First-principles data

amorphous HfO$_2$ surface with OH groups at a density of 6.7 nm⁻², following the adsorption step Ru(PhEt)(Et-chd) + O-H* → O-Ru(PhEt)(Et-chd·H)*, H2 adsorbed, 1.19 nm² cell, gas at 10 Pa by transition-state theory on optB88-vdW//r2SCAN+rVV10 (remark: not checked against measurements; one patch of a glass that a learned potential made; the precursor's own reaction is doubtful) → log10 of the equilibrium fractional coverage by the intact molecule, ignoring reactions (250 °C) -7.1
clean TiN(100), TiBr4 adsorbed on a full inhibitor layer of aniline (bound by aniline → C6H6N* + ½ H2; 4.5 per nm²), 1.78 nm² cell, gas at 10 Pa by transition-state theory on rev-vdW-DF2//r2SCAN+rVV10 (remark: not checked against measurements; with estimated vibrations) → log10 of the equilibrium fractional coverage by the intact molecule, ignoring reactions (400 °C) -10.9